We ran r2SCAN+rVV10 on Cs5As3O10 [No. 15] and found that its cell volume per atom is 22.1 A^3/atom. When Al14Ca11O32 [No. 5] is calculated with r2SCAN+U ΔSCF, scaled to measurement, the est. first 4f-to-5d transition energy of Ce(III) in absorption is 3.11 eV. When a (112)-oriented surface of Co2UB2 [No. 139] (no spin) is calculated with PBEsol, the γ_surf is 2.39 J/m^2. We ran r2SCAN+rVV10 on a (100)-oriented surface of SnBaSb2 [No. 140] and found that its E_vac − E_F is 4.53 eV. We ran r²SCAN on CoGeTeO6 [No. 149] and found that its cell volume per atom is 10.7 A^3/atom. When CaCu3Al2 [Cmmm] is calculated with r²SCAN, the calculated energy gap is 0.00 eV. When CuP15 [No. 2] is calculated with the study of doping limits (r2SCAN+rVV10, against HSE06's band edges), the p-type doping limit relative to the valence band maximum is 0.69 eV, the E_CBM − E_pin for n-type doping is 0.49 eV and the lower of the n-type and p-type doping limits is 0.49 eV. When Si3B2N6 [No. 217] is calculated with HSE06, the calculated energy gap is 5.11 eV. We ran r²SCAN on the (100) surface of rock-salt ZrS [Fm-3m] and found that its E_vac − E_F is 3.22 eV. We ran r2SCAN+rVV10 on Zn3BeS4 [P-43m] and found that its density ρ is 3.84 g/cm3, its energy relative to the most stable decomposition products is 19 meV per atom and its E_coh is 3.68 eV atom⁻¹. When CaN2 [I4/mmm] (no spin) is calculated with r²SCAN, the cell volume per atom is 12.6 A^3/atom. When a (101)-oriented surface of TiPb2S4 [No. 55] is calculated with r2SCAN+rVV10, the γ_surf is 0.35 J/m^2. We ran r2SCAN+rVV10 on Zn3TeSe2 [No. 9] and found that its cell volume per atom is 24.2 A^3/atom. When Ti2Tl2O5 [No. 12] is calculated with r2SCAN+U+rVV10, the cell volume per atom is 16.0 A^3/atom. We ran r2SCAN+rVV10 on a (0001)-oriented surface of Ta3AsS6 [No. 182] and found that its valence band maximum below the vacuum level is 4.38 eV. We ran PBE0 on Zr4HgSr23O32 [No. 38] and found that its density ρ is 4.92 g/cm3 and its energy relative to the most stable decomposition products is 29 meV per atom. When the neutral V_O defect in double perovskite TaHoEu2O6 (O-rich) is calculated with r²SCAN, the ΔE_f is 6.89 eV. When michenerite (PdBiTe) is calculated with r²SCAN, the magnetization M is 0.00 μB per atom. We ran r2SCAN+rVV10 on PdAc6I10 [No. 2] and found that its cell volume per atom is 45.7 A^3/atom. We ran PBEsol on AuCu5Pt14Na9Rb [No. 12] and found that its compression modulus is 114 GPa. When W2V2Bi4O17 [No. 1] is calculated with r2SCAN+U, the formation enthalpy is -1.96 eV atom⁻¹. We ran r²SCAN on a (110)-oriented surface of CoMn [No. 221] and found that its E_vac − E_F is 4.35 eV. When the (0001) surface of Ti2Au2BN [P-3m1] is calculated with r²SCAN, the E_vac − E_F is 4.82 eV. When Ir4Mn [No. 87] is calculated with r²SCAN, the shear modulus μ is 180 GPa and the Young's modulus (Y) is 449 GPa.